DFT results

We ran DFT (r2SCAN) on V$_{5}$Cr$_{3}$ (1 1 0) in P4/mmm (8.2-Å-thick slab) and found that its computed band gap E$_{g}$ is 0.00 eV.

We ran DFT (r2SCAN) on neutral $\mathrm{Bi_{i}}$ in BaOsBiO$_{6}$ in P312 (27-atom supercell, elemental reference states) (remark: doubtful) and found that its formation enthalpy is 1.07 eV.

We ran PET-OMat-S (machine-learned potential) on Li6Ce2Bi3As in Cm and found that its speed of sound (shear waves, polycrystal) is 2.097 km s⁻¹ and its Debye temperature Θ$_{D}$ from the average sound velocity is 243.3 K.

When Co$_{3}$Cu$_{4}$ in I4mm is calculated with DFT (PBEsol), the ΔH$_{f}$ is 0.11 eV/atom.